DFT results

crystal & symmetry & system & method & result \\
\hline
AgCo3 & Pm-3m & - & DFT (PBE) & DOS near EF (about ±0.2 eV) 1.162 states/eV per atom; Fermi velocity averaged over the Fermi surface 2.965 10⁵ m/s; spin polarization P close to the Fermi level -75.24 %; VRH shear modulus G 75.56 GPa; polycrystalline Young's modulus (Hill) 196.4 GPa; single-crystal elastic constant C11 226.1 GPa \\
NaAuRe2O8 & I-4 & - & DFT (r2SCAN) & electron band mass 0.83 m₀ \\
Zn6SeTe5 & P3m1 & - & DFT (PBE) & electron band mass 0.12 m₀ \\
Pb3CdSn2S6 & Cmmm & biaxially strained by +1.5% in the (100) plane & DFT (PBEsol) & V/N 25 Å^3/atom \\